KYSiS4 (P21) by evGW@r2SCAN → calculated energy gap 5.06 eV